Simulation summary

When AgCuZnSiSe4 (space group I-4) is calculated with SCAN0, the onset of strong absorption (10 per μm) is 3.301 eV, the reflectance at 589 nm is 21.54 %, the refractive index at 589 nm is 2.732, the extinction coefficient at 589 nm is 0.007, the refractive index at 193 nm is 2.586 and the extinction coefficient at 193 nm is 1.679.

When CoCu3Al6 (space group P3m1) (uniaxial strain ε = -1.5% along [1-100]) is calculated with DFT (PBEsol), the density of states within about 0.2 eV of the Fermi level is 0.193 states/eV per atom, the energy relative to the unstrained cell is 2.022 meV/atom and the uniaxial stress, positive in tension is -2.984 GPa.

When Ti3STe5 (space group P3m1) ((0001) in-plane biaxial strain of +3%) is calculated with r2SCAN+D3(BJ), the density of states within about 0.2 eV of the Fermi level is 0.458 states/eV per atom, the energy relative to the unstrained cell is 13.38 meV/atom and the mean in-plane stress, positive in tension is 2.614 GPa.

We ran hybrid DFT (HSE06) on Ca3Mg6Sb2NAs3 (space group P31m) and found that its calculated band gap is 2.1 eV.